DFT results

1T''-niobium(IV) telluride by HSE06+D3(BJ) → density of states within about 0.4 eV of the Fermi level 0.283 states/eV per atom